{"formula": "LaPdCuSn2", "sg": "P4/nmm", "xc": "MACE-MPA-0 (machine-learned potential)", "remark": "without LO-TO splitting", "highest phonon wavenumber at q = 0 (without LO–TO splitting) [cm⁻¹]": 183}